crystal, space group, case, method, total magnetic moment per atom [μB/atom]
Fe2PtPd, P4/mmm, "(110) surface, 9.5 Å film", GAM, 1.77